Simulation summary

[DFT-r2SCAN] ScHfSn [P4/nmm, #129]: formation energy = -0.57 eV atom⁻¹
[DFT-PBEsol] Sc2AsSe [R-3m, #166]: formation energy = -1.60 eV atom⁻¹
[DFT-PBEsol] Ta3MnRu2 [P4/mmm, #123]: formation energy = -0.29 eV atom⁻¹
[DFT-HSE06] BaAuSn3 [I4mm, #107] (remark: doubtful: it includes the strain energy of another functional's geometry): formation energy = -0.54 eV atom⁻¹
[PET-MAD-S 1.6+D3(BJ) (machine-learned potential)] imiterite (Ag2HgS2): formation energy = -0.20 eV atom⁻¹
[DFT-r2SCAN] Na3WO3F3 [R3, #146]: formation energy = -2.73 eV atom⁻¹
[TM] SnGeSe2S2 [P1] (remark: doubtful: it includes the strain energy of another functional's geometry): formation energy = -0.37 eV atom⁻¹
[BEEF-vdW] HfZrTiNi4As3P [Pm, #6] (remark: doubtful: it includes the strain energy of another functional's geometry): formation energy = -0.76 eV atom⁻¹
[DFT-PBEsol] Mg2Y2Ag3Au [I4mm, #107]: formation energy = -0.39 eV atom⁻¹
[DFT-HSE06] MgCdHgZnS4 [I-4, #82]: formation energy = -0.86 eV atom⁻¹
[DFT (LDA)] Zr4HF3 [I-42m] (remark: doubtful: it includes the strain energy of another functional's geometry): formation energy = -1.78 eV atom⁻¹
[r2SCAN+SOC] YbIn3 [Pm-3m, #221]: formation energy = -0.49 eV atom⁻¹
[DFT-r2SCAN] NiSeS [P2_13, #198]: formation energy = -0.28 eV atom⁻¹
[DFT-HSE06] ordered WTe0.75Se2.25 [P1, #1] (remark: doubtful: it includes the strain energy of another functional's geometry): formation energy = -0.16 eV atom⁻¹
[r2SCAN-L] Au2Ag7 [P-62m, #189] (remark: doubtful: it includes the strain energy of another functional's geometry): formation energy = -0.02 eV atom⁻¹
[DFT-HSE06] Y2Hf4C3N3 [P2/m, #10] (remark: doubtful: it includes the strain energy of another functional's geometry): formation energy = -1.45 eV atom⁻¹